DFT results

formula & symmetry & system & method & result \\
\hline
Cu2AlBSe4 & I-4 & +3% uniaxial strain along [001] & PET-MAD-S 1.6 (machine-learned potential) & energy relative to the unstrained cell 3.426 meV/atom; uniaxial stress, positive in tension 1.961 GPa \\
Ti$_{4}$RhPd & No. 123 & (001)-plane biaxial strain: -3%, cell clamped out of plane & PET-OMat-S (machine-learned potential) & energy relative to the unstrained cell 31.69 meV/atom; mean in-plane stress, positive in tension -11.49 GPa \\
ZnIn4N4S & R3m & +1% biaxial strain in the (0001) plane & r2SCAN & energy relative to the unstrained cell 2.564 meV/atom; mean in-plane stress, positive in tension 2.494 GPa \\
CdHg$_{4}$Se$_{3}$Te$_{2}$ & No. 44 & biaxial ε$_{∥}$ = +0.8%, (001) plane & r2SCAN+rVV10 & energy relative to the unstrained cell 0.377 meV/atom; mean in-plane stress, positive in tension 0.244 GPa \\